Computed values

monoclinic gallia, Ti interstitial defect (Ti_i), under the most favourable growth conditions for the dopant, Δμ_Ti = -3.27 eV relative to the elemental phase; r2SCAN with HSE06 band edges (remark: a lower state may be missing; not checked against measurements); formation energy with Fermi level at valence band top (charge +2) -2.11 eV
monoclinic hafnium dioxide, Mo interstitial defect (Mo_i), under the most favourable growth conditions for the dopant, Δμ_Mo = 0 eV relative to the elemental phase; r2SCAN with HSE06 band edges (remark: a lower state may be missing; an unsure finite-size correction; not checked against measurements); formation energy with Fermi level at valence band top (charge +6) -7.93 eV; formation energy with Fermi level at valence band top (charge +5) -7.50 eV; formation energy with Fermi level at valence band top (charge +4) -6.13 eV; formation energy with Fermi level at valence band top (charge +3) -4.18 eV
zinc-blende ZnTe, O replacing Te (OTe), at the chemical-potential limit giving the lowest formation energy, Δμ(O) = -2.27 eV, Δμ(Te) = 0 eV (elemental references); r2SCAN+rVV10 with HSE06 band edges (remark: not checked against measurements); formation energy with Fermi level at valence band top (charge 0) 1.84 eV; formation energy with Fermi level at valence band top (charge -1) 3.57 eV; formation energy with Fermi level at valence band top (charge -2) 5.38 eV; formation energy with Fermi level in mid gap 1.84 eV
aluminium antimonide (#216), N interstitial defect (N_i), under the most favourable growth conditions for the dopant, Δμ_N = -2.87 eV relative to the elemental phase; r2SCAN+rVV10 with HSE06 band edges (remark: a lower state may be missing; not checked against measurements); formation energy with Fermi level at valence band top (charge +1) 4.08 eV; formation energy with Fermi level at valence band top (charge 0) 4.24 eV; formation energy with Fermi level at valence band top (charge -1) 5.08 eV; formation energy with Fermi level at valence band top (charge -3) 7.31 eV; formation energy with Fermi level in mid gap 4.20 eV
anatase TiO2 (I41/amd), Cu on Ti's site, in the growth that favours it most, with chemical potentials relative to the elements of -0.47 eV for Cu and -7.8 eV for Ti; r2SCAN with HSE06 band edges (remark: not converged with the cell's size; not checked against measurements); formation energy with Fermi level at valence band top (charge -3) 9.26 eV
B-tantalum(V) oxide, Pt interstitial defect (Pt_i), under the most favourable growth conditions for the dopant, Δμ_Pt = 0 eV relative to the elemental phase; r2SCAN with HSE06 band edges (remark: a lower state may be missing; an unsure finite-size correction; not checked against measurements); formation energy with Fermi level at valence band top (charge +5) -7.86 eV; formation energy with Fermi level at valence band top (charge +4) -7.27 eV; formation energy with Fermi level in mid gap 2.21 eV
ferroelectric LN (#161), H interstitial defect (H_i), under the most favourable growth conditions for the dopant, Δμ_H = -0.71 eV relative to the elemental phase; r2SCAN with HSE06 band edges (remark: a lower state may be missing; not checked against measurements); formation energy with Fermi level at valence band top (charge +1) -2.63 eV; formation energy with Fermi level at valence band top (charge -1) 6.27 eV; formation energy with Fermi level in mid gap -0.11 eV
cubic Sc2O3 (Ia-3), P on O's site, in the growth that favours it most, with chemical potentials relative to the elements of 0 eV for P and -4.17 eV for O; r2SCAN with HSE06 band edges (remark: an unsure finite-size correction; not checked against measurements); formation energy with Fermi level at valence band top (charge +5) -9.51 eV; formation energy with Fermi level at valence band top (charge +4) -7.09 eV
zircon (ZrSiO4), K interstitial defect (K_i), under the most favourable growth conditions for the dopant, Δμ_K = -1.08 eV relative to the elemental phase; r2SCAN with HSE06 band edges (remark: a lower state may be missing; not checked against measurements); formation energy with Fermi level at valence band top (charge +1) 2.30 eV; formation energy with Fermi level at valence band top (charge 0) 7.45 eV; formation energy with Fermi level in mid gap 5.53 eV
cubic zinc(II) selenide, La replacing Zn (LaZn), at the chemical-potential limit giving the lowest formation energy, Δμ(La) = -3.31 eV, Δμ(Zn) = -0.01 eV (elemental references); r2SCAN with HSE06 band edges + a hydrogenic model with r2SCAN's band mass (remark: not converged with the cell's size; not checked against measurements); formation energy with Fermi level at valence band top (charge 0) 2.88 eV
cubic yttrium(III) oxide (#206), F interstitial defect (F_i), under the most favourable growth conditions for the dopant, Δμ_F = -3.5 eV relative to the elemental phase; r2SCAN with HSE06 band edges (remark: a lower state may be missing; the guest may have taken a host atom's site; not checked against measurements); formation energy with Fermi level at valence band top (charge +1) 0.47 eV
alpha-trisilicon tetranitride (#159), Cr replacing Si (CrSi), Wyckoff position 6c, 4-fold coordinated by N, mean distance 1.74 Å, elemental reservoirs; DFT-HSE06 (remark: a lower state may be missing; a hybrid suits this metal reservoir poorly; not checked against measurements); formation energy with Fermi level at valence band top (charge -2) 10.22 eV
orthorhombic lead zirconium oxide, Er replacing Zr (ErZr), at the chemical-potential limit giving the lowest formation energy, Δμ(Er) = -8.09 eV, Δμ(Zr) = -9.04 eV (elemental references); r2SCAN with HSE06 band edges (remark: the guest's 4f shell is frozen; not checked against measurements); formation energy with Fermi level at valence band top (charge -1) 1.95 eV; formation energy with Fermi level in mid gap 0.02 eV
t-zirconium oxide, Mg replacing Zr (MgZr), at the chemical-potential limit giving the lowest formation energy, Δμ(Mg) = -4.85 eV, Δμ(Zr) = -8.96 eV (elemental references); r2SCAN with HSE06 band edges (remark: not checked against measurements); formation energy with Fermi level at valence band top (charge +2) 1.12 eV; formation energy with Fermi level at valence band top (charge +1) 2.03 eV; formation energy with Fermi level at valence band top (charge 0) 2.80 eV; formation energy with Fermi level at valence band top (charge -1) 4.86 eV; formation energy with Fermi level at valence band top (charge -2) 5.90 eV; formation energy with Fermi level in mid gap 0.19 eV
rutile GeO2 (P42/mnm), interstitial Ru, in the growth that favours it most, with chemical potentials relative to the elements of 0 eV for Ru; r2SCAN with HSE06 band edges (remark: a lower state may be missing; not checked against measurements); formation energy with Fermi level at valence band top (charge +2) 0.60 eV; formation energy with Fermi level in mid gap 4.35 eV
CuAu-ordered GaAlAs2, Ru replacing Ga (RuGa), atomically ordered alloy, growth limit most favourable to defect formation, ruthenium and gallium chemical potentials of -0.6 and -0.53 eV, respectively, measured from the elements; r2SCAN with HSE06 band edges (remark: not checked against measurements); formation energy with Fermi level at valence band top (charge +1) 1.73 eV; formation energy with Fermi level at valence band top (charge 0) 2.60 eV; formation energy with Fermi level at valence band top (charge -1) 3.92 eV; formation energy with Fermi level at valence band top (charge -2) 5.66 eV; formation energy with Fermi level in mid gap 2.60 eV
4H-carborundum, Cu replacing C (CuC), Wyckoff 2a site with 4 Si neighbours, mean distance 1.89 Å, under the most favourable growth conditions, Δμ_Cu = -0.1 eV and Δμ_C = -0.59 eV relative to the elemental phases; r2SCAN with HSE06 band edges (remark: an unsure finite-size correction; not checked against measurements); formation energy with Fermi level at valence band top (charge +3) 1.68 eV; formation energy with Fermi level at valence band top (charge -3) 15.64 eV
YAl3N4 (#8), Ge replacing Y (GeY), atomically ordered alloy, growth limit most favourable to defect formation, germanium and yttrium chemical potentials of 0 and -2.89 eV, respectively, measured from the elements; r2SCAN with HSE06 band edges (remark: the host itself is unstable; the chemical potentials are unsure; not checked against measurements); formation energy with Fermi level at valence band top (charge +1) -3.94 eV; formation energy with Fermi level in mid gap -2.09 eV
arsenic(III) selenide (#12), Sb replacing As (SbAs), 4i site, CN = 3 (Se), d_avg = 2.47 Å, optimal growth limit for incorporation, with μ_Sb − μ_Sb(elemental) = -0.41 eV and μ_As − μ_As(elemental) = 0 eV; r2SCAN+rVV10 with HSE06 band edges (remark: not checked against measurements); formation energy with Fermi level at valence band top (charge 0) 0.00 eV; formation energy with Fermi level in mid gap 0.00 eV
diamond cubic Si (Fd-3m), K on Si's site, in the growth that favours it most, with chemical potentials relative to the elements of -0.28 eV for K and 0 eV for Si; r2SCAN with HSE06 band edges (remark: not converged with the cell's size; not checked against measurements); formation energy with Fermi level at valence band top (charge +1) 4.43 eV; formation energy with Fermi level at valence band top (charge 0) 5.00 eV; formation energy with Fermi level at valence band top (charge -1) 5.96 eV; formation energy with Fermi level at valence band top (charge -2) 7.47 eV; formation energy with Fermi level at valence band top (charge -3) 9.19 eV; formation energy with Fermi level in mid gap 5.00 eV
zinc-blende gallium(III) arsenide (#216), B replacing As (BAs), at the chemical-potential limit giving the lowest formation energy, Δμ(B) = -0.09 eV, Δμ(As) = -0.9 eV (elemental references); r2SCAN with HSE06 band edges (remark: not checked against measurements); formation energy with Fermi level at valence band top (charge -2) 2.88 eV; formation energy with Fermi level in mid gap 1.52 eV
GaAl7N8 (#8), H replacing N (HN), at the 4b lattice site of an ordered alloy, with 3 aluminum and 1 gallium neighbours averaging 1.90 Å from the site, grown to favour this defect most, with hydrogen at a chemical potential of -0.71 eV and nitrogen at -1.3 eV, taking the pure elements as zero; r2SCAN with HSE06 band edges (remark: the defect may not keep this charge in a larger cell; an unsure finite-size correction; not checked against measurements); formation energy with Fermi level at valence band top (charge -3) 20.24 eV
tetragonal lead titanium oxide (#99), Ru interstitial defect (Ru_i), under the most favourable growth conditions for the dopant, Δμ_Ru = 0 eV relative to the elemental phase; r2SCAN with HSE06 band edges (remark: a lower state may be missing; an unsure finite-size correction; not checked against measurements); formation energy with Fermi level at valence band top (charge +6) -1.45 eV; formation energy with Fermi level at valence band top (charge +5) -1.48 eV; formation energy with Fermi level at valence band top (charge +4) -1.49 eV
α-aluminium oxide (#167), As replacing Al (AsAl), atoms exchanged with reservoirs of the pure elements; DFT-HSE06 (remark: not checked against measurements); formation energy with Fermi level at valence band top (charge -4) 35.34 eV
tetragonal barium titanium oxide (#99), Al replacing Ba (AlBa), at the chemical-potential limit giving the lowest formation energy, Δμ(Al) = -1.6 eV, Δμ(Ba) = -2.29 eV (elemental references); r2SCAN with HSE06 band edges + a hydrogenic model with r2SCAN's band mass (remark: the perfect host is probably unstable at 0 K; not checked against measurements); formation energy with Fermi level at valence band top (charge 0) 2.47 eV
zinc-blende indium(III) phosphide, Mn interstitial defect (Mn_i), under the most favourable growth conditions for the dopant, Δμ_Mn = -0.64 eV relative to the elemental phase; r2SCAN+rVV10 with HSE06 band edges (remark: a lower state may be missing; not checked against measurements); formation energy with Fermi level at valence band top (charge +2) -0.22 eV; formation energy with Fermi level at valence band top (charge +1) 1.18 eV; formation energy with Fermi level in mid gap 1.20 eV
wurtzite aluminium nitride, Be replacing Al (BeAl), at the chemical-potential limit giving the lowest formation energy, Δμ(Be) = -1.33 eV, Δμ(Al) = -2.23 eV (elemental references); r2SCAN with HSE06 band edges + a polaron self-interaction correction (remark: not checked against measurements); formation energy with Fermi level at valence band top (charge 0) 2.42 eV
3R-molybdenum(IV) sulfide (#160), Zn replacing Mo (ZnMo), at the chemical-potential limit giving the lowest formation energy, Δμ(Zn) = -1.95 eV, Δμ(Mo) = -2.97 eV (elemental references); r2SCAN+rVV10 with HSE06 band edges (remark: not converged with the cell's size; not checked against measurements); formation energy with Fermi level at valence band top (charge +1) 4.37 eV
cubic boron monophosphide, Cr interstitial defect (Cr_i), under the most favourable growth conditions for the dopant, Δμ_Cr = -0.47 eV relative to the elemental phase; r2SCAN with HSE06 band edges (remark: a lower state may be missing; the defect may not keep this charge in a larger cell; an unsure finite-size correction; not checked against measurements); formation energy with Fermi level at valence band top (charge +3) 4.36 eV
lead zirconate titanate 50/50 (#160), N replacing O (NO), 9b site, nearest neighbors 1 Zr + 1 Ti + 1 Pb, mean bond length 2.19 Å, elemental reservoirs with Δμ = 0; DFT-HSE06 (remark: an unsure finite-size correction; not checked against measurements); formation energy with Fermi level at valence band top (charge +5) -1.47 eV
wurtzite zinc(II) oxide, C replacing Zn (CZn), at the chemical-potential limit giving the lowest formation energy, Δμ(C) = 0 eV, Δμ(Zn) = -0.99 eV (elemental references); r2SCAN with HSE06 band edges + a hydrogenic model with r2SCAN's band mass (remark: not checked against measurements); formation energy with Fermi level at valence band top (charge +1) 1.30 eV; formation energy with Fermi level at valence band top (charge 0) 3.81 eV
γ-InSe (R3m), B on Se's site, on the 3a site with 3 In neighbours at a mean 2.65 Å, in the growth that favours it most, with chemical potentials relative to the elements of 0 eV for B and -1.31 eV for Se; r2SCAN+rVV10 with HSE06 band edges (remark: not checked against measurements); formation energy with Fermi level at valence band top (charge +1) 4.09 eV; formation energy with Fermi level at valence band top (charge 0) 3.25 eV; formation energy with Fermi level at valence band top (charge -1) 3.63 eV; formation energy with Fermi level at valence band top (charge -2) 5.30 eV; formation energy with Fermi level in mid gap 3.05 eV